Simulation summary

Within DFT-LDA, Sr₂Pd₃CdBi₄ (P4̄m2, No. 115) (remark: doubtful) is found to have a density of states within about 0.2 eV of the Fermi energy of 0.323 states/eV per atom.